{"compound": "the reaction Si2Cl6* → 2 SiCl3* on Si-terminated tetragonal MoSi2(112) precovered with 3.2 N(CH3)2 per nm²", "system": "1.24 nm² cell", "method": "rev-vdW-DF2", "remark": "this method missed its lab check on clean surfaces' barriers; the clean surface's value is doubtful; DFT didn't follow the whole path; further bonds break past the saddle", "transition-state destabilization relative to the clean surface, both energies referenced to the gas (positive = less stable) [eV]": 1.16}